DFT results

cubic ZnBe3Te4 (space group P-43m), electrons
functional: r2SCAN + SOC
maximum PF/τ at 300 K with a Seebeck coefficient of at least 100 μV/K in magnitude: 11 ×10¹⁰ W/(m K² s)
maximum PF/τ at 600 K with a Seebeck coefficient of at least 100 μV/K in magnitude: 41 ×10¹⁰ W/(m K² s)

tetragonal Na2Al(OH)4Cl (space group P4/nmm)
functional: r2SCAN meta-GGA
volume per atom: 11.8 Å3/atom

monoclinic Na4FePtO6 (space group C2), at 600 K
functional: r2SCAN+U
median mean free path of heat carriers: 11 nm
median group velocity of heat-carrying phonons: 3.1 km/s
median lifetime of heat-carrying phonons: 3.3 ps

TiO2-II (space group Pbcn)
functional: r2SCAN meta-GGA
square root of the per-axis mean-square displacement (MSD) of Ti at 0 K: 0.040 Å
square root of the per-axis mean-square displacement (MSD) of O at 0 K: 0.053 Å

hexagonal TbAuSn (space group P63mc), electrons
functional: r2SCAN + SOC
remark: The undoped crystal's own electrons and holes change the coefficient by 10 μV/K or more up to 10²¹ per cm³ at 300 K, up to 10²¹ at 600 K and up to 10²¹ at 900 K, and the second set's often at heavier doping and lower temperature too. Those values hang on the overlap, and on giving electrons and holes the same relaxation time. r2SCAN can close a real gap. In the DFT code and without spin-orbit coupling, HSE06 gives these bands no gap
absolute Seebeck coefficient S(T = 600 K) at doping level N = 1e+18 cm⁻³: -21 μV K⁻¹
absolute Seebeck coefficient S(T = 600 K) at doping level N = 1e+19 cm⁻³: -22 μV K⁻¹
absolute Seebeck coefficient S(T = 600 K) at doping level N = 1e+20 cm⁻³: -28 μV K⁻¹
absolute Seebeck coefficient S(T = 600 K) at doping level N = 1e+21 cm⁻³: -49 μV K⁻¹

Mg2ZnSb2 (space group P3m1), at 300 K
functional: r2SCAN meta-GGA
median mean free path of heat carriers: 8.3 nm
median group velocity of heat-carrying phonons: 2.0 km/s
median lifetime of heat-carrying phonons: 3.8 ps

monoclinic Rb2Gd4Cu4S9 (space group C2/m)
functional: r2SCAN meta-GGA
average on-site force constant of Rb: 40 N/m
average on-site force constant of Gd: 135 N/m
average on-site force constant of Cu: 48 N/m
average on-site force constant of S: 111 N/m

orthorhombic Fe2ZrO5 (space group Cmcm), at 600 K
functional: r2SCAN+U
κL along a in a single 100 nm grain: 2.6 W m-1 K-1
b-axis lattice thermal conductivity of a single 100 nm grain: 2.3 W m-1 K-1
κL along c in a single 100 nm grain: 2.9 W m-1 K-1

trigonal BaPdV2O8 (space group P-3)
functional: r2SCAN meta-GGA
average vibrational frequency of the barium atoms: 80 cm⁻¹
average vibrational frequency of the palladium atoms: 265 cm⁻¹
average vibrational frequency of the vanadium atoms: 410 cm⁻¹
average vibrational frequency of the oxygen atoms: 441 cm⁻¹

monoclinic KCe(SO4)2·H2O (space group P21/c)
functional: r2SCAN+U
remark: without LO-TO splitting
highest Γ-point phonon frequency: 3564 cm⁻¹

orthorhombic LaOSe (space group Cmce)
functional: r2SCAN + SOC
remark: The undoped crystal's own electrons and holes change the coefficient by 10 μV/K or more up to 10¹⁹ per cm³ at 900 K, and the second set's often at heavier doping and lower temperature too. Those values hang on the gap, and on giving electrons and holes the same relaxation time. r2SCAN usually makes a gap too narrow. HSE06 gives these bands a gap of 1.38 eV
600 K thermoelectric power (TEP) without doping: -132 μV K⁻¹
900 K thermoelectric power (TEP) without doping: -106 μV K⁻¹

orthorhombic BaAu2P4 (space group Fddd)
functional: r2SCAN + SOC
remark: The undoped crystal's own electrons and holes change the coefficient by 10 μV/K or more up to 10¹⁸ per cm³ at 600 K and up to 10¹⁹ at 900 K, and the second set's often at heavier doping and lower temperature too. Those values hang on the gap, and on giving electrons and holes the same relaxation time. r2SCAN usually makes a gap too narrow. HSE06 gives these bands a gap of 0.75 eV
Seebeck coefficient Sc of the undoped material at 300 K: -1045 μV K⁻¹
Seebeck coefficient Sc of the undoped material at 600 K: -628 μV K⁻¹
Seebeck coefficient Sc of the undoped material at 900 K: -472 μV K⁻¹

α-B
functional: r2SCAN meta-GGA
vibrational free energy F_vib at T = 50 K: 133 meV atom⁻¹
vibrational free energy F_vib at T = 100 K: 133 meV atom⁻¹
vibrational free energy F_vib at T = 200 K: 131 meV atom⁻¹
vibrational free energy F_vib at T = 298 K: 128 meV atom⁻¹
vibrational free energy F_vib at T = 600 K: 94 meV atom⁻¹
vibrational free energy F_vib at T = 1000 K: 3 meV atom⁻¹

orthorhombic BaUO4 (space group Pbcm)
functional: r2SCAN meta-GGA
√⟨u_a²⟩ of Ba at 298 K: 0.094 Å
square root of the b-axis mean-square displacement of Ba at 298 K: 0.091 Å
root mean square atomic displacement (Ba, ∥ c, 298 K): 0.093 Å
√⟨u_a²⟩ of U at 298 K: 0.069 Å
square root of the b-axis mean-square displacement of U at 298 K: 0.063 Å
root mean square atomic displacement (U, ∥ c, 298 K): 0.060 Å

orthorhombic Ba2InGaO5 (space group Imma), electrons
functional: r2SCAN + SOC
absolute Seebeck coefficient S(T = 900 K) at doping level N = 1e+18 cm⁻³: -477 μV K⁻¹
absolute Seebeck coefficient S(T = 900 K) at doping level N = 1e+19 cm⁻³: -282 μV K⁻¹
absolute Seebeck coefficient S(T = 900 K) at doping level N = 1e+20 cm⁻³: -114 μV K⁻¹

orthorhombic KBaPS4 (space group Pnma)
functional: r2SCAN and r2SCAN+rVV10
highest polar longitudinal optical phonon frequency: 590 cm⁻¹

orthorhombic Cu2NiSiS4 (space group Fmm2)
functional: r2SCAN meta-GGA
square root of the per-axis mean-square displacement (MSD) of Cu at 0 K: 0.051 Å
square root of the per-axis mean-square displacement (MSD) of Ni at 0 K: 0.047 Å
square root of the per-axis mean-square displacement (MSD) of Si at 0 K: 0.048 Å
square root of the per-axis mean-square displacement (MSD) of S at 0 K: 0.049 Å

phi-Mn3Al10, Mn 2p3/2 core level
functional: HSE06 hybrid DFT
Fermi-referenced EB: 637.25 eV

CsIO4 (space group Pnma)
functional: r2SCAN meta-GGA
square root of the per-axis mean-square displacement (MSD) of Cs at 0 K: 0.052 Å
square root of the per-axis mean-square displacement (MSD) of I at 0 K: 0.046 Å
square root of the per-axis mean-square displacement (MSD) of O at 0 K: 0.086 Å

karrooite (MgTi2O5) (space group Cmcm), Ti 2p3/2 core level
functional: HSE06 hybrid DFT
binding energy EB (E_VBM = 0): 455.15 eV

BaMoSbO6 (space group P312)
functional: r2SCAN+U and HSE06
piezoelectric stress coefficient e33 maximized over crystal orientation: 0.04 C m⁻²
maximum longitudinal piezoelectric strain constant: 0.1 pC/N
max. piezo charge constant d (shear mode): 2.0 pC/N
abs(dh): 0.0 pC/N
highest longitudinal piezoelectric coefficient g: 0.5 mV m/N
largest electromechanical coupling k_t²: 0.0 %

Ag3RhF6 (space group C2/m)
functional: r2SCAN meta-GGA
high-frequency dielectric constant ε∞: 3.77
ε_ionic: 5.03
refractive index: 1.94
n_max − n_min: 0.102
electronic zero-frequency reflectivity R(0): 0.103
electronic polarizability αe: 15.8 Å³ per formula unit

trigonal Li2CeN2 (space group P-3m1), at 300 K
functional: r2SCAN meta-GGA
size of cubic forces relative to harmonic forces in per cent for classical thermal motion: 14
four-phonon share of heat-carrying phonon scattering in per cent: 8
wave-like tunneling share of κL in percent: 5

Zr3Pd4Bi4 (space group I-42m)
functional: r2SCAN + SOC
remark: The undoped crystal's own electrons and holes change the coefficient by 10 μV/K or more up to 10¹⁹ per cm³ at 600 K and up to 10²⁰ at 900 K, and the second set's often at heavier doping and lower temperature too. Those values, of which some even have their sign reversed, hang on the gap, and on giving electrons and holes the same relaxation time. HSE06 gives these bands a gap of 0.54 eV
undoped electrical conductivity over relaxation time at 300 K: 0.00044 ×10¹⁸ per Ω m s
undoped electrical conductivity over relaxation time at 600 K: 0.081 ×10¹⁸ per Ω m s
undoped electrical conductivity over relaxation time at 900 K: 0.64 ×10¹⁸ per Ω m s

monoclinic BaNbF7 (space group P21/m), holes
functional: HSE06 + SOC
remark: The holes are so heavy that they may hop rather than move in bands, which the calculation assumes
absolute Seebeck coefficient S(T = 900 K) at doping level N = 1e+18 cm⁻³: 872 μV K⁻¹
absolute Seebeck coefficient S(T = 900 K) at doping level N = 1e+19 cm⁻³: 674 μV K⁻¹
absolute Seebeck coefficient S(T = 900 K) at doping level N = 1e+20 cm⁻³: 475 μV K⁻¹
absolute Seebeck coefficient S(T = 900 K) at doping level N = 1e+21 cm⁻³: 277 μV K⁻¹

Hf2V3Ni (space group R-3m)
functional: r2SCAN meta-GGA
superconducting gap parameter Δ: 0.67 meV
relative spread of the superconducting gap: 44 %
λL: 78 nm
SC coherence length (ξ): 48 nm
γ (with electron-phonon mass enhancement): 23 mJ/(K² mol of formula units)
DOS at EF summed over both spin channels: 0.97 per eV per atom

monoclinic KFeSe2 (space group C2/c)
functional: r2SCAN+rVV10
square root of the per-axis mean-square displacement (MSD) of K at 298 K: 0.165 Å
square root of the per-axis mean-square displacement (MSD) of Fe at 298 K: 0.122 Å
square root of the per-axis mean-square displacement (MSD) of Se at 298 K: 0.139 Å

SbSe2 (space group C2/m)
functional: r2SCAN+rVV10
vibrational free energy F_vib at T = 50 K: 21 meV atom⁻¹
vibrational free energy F_vib at T = 100 K: 15 meV atom⁻¹
vibrational free energy F_vib at T = 200 K: -13 meV atom⁻¹
vibrational free energy F_vib at T = 298 K: -51 meV atom⁻¹
vibrational free energy F_vib at T = 600 K: -214 meV atom⁻¹
vibrational free energy F_vib at T = 1000 K: -489 meV atom⁻¹

monoclinic La2O2(SO4) (space group C2/c), at 300 K
functional: r2SCAN meta-GGA
50% thermal conductivity accumulation frequency: 69 cm⁻¹
90% thermal conductivity accumulation frequency: 348 cm⁻¹

tetragonal Sr3Zr2O7 (space group I4/mmm)
functional: r2SCAN meta-GGA
formation energy from the elements: -3.45 eV per atom

Heusler Cu2HfAl
functional: PBEsol + SOC
electrical resistivity at 300 K: 14.0 μΩ·cm

trigonal SrPdTeO6 (space group P312)
functional: r2SCAN meta-GGA
piezoelectric stress coefficient e33 maximized over crystal orientation: 0.30 C m⁻²
maximum longitudinal piezoelectric strain constant: 2.9 pC/N
max. piezo charge constant d (shear mode): 6.1 pC/N
abs(dh): 0.0 pC/N
highest longitudinal piezoelectric coefficient g: 29.8 mV m/N
largest electromechanical coupling k_t²: 0.4 %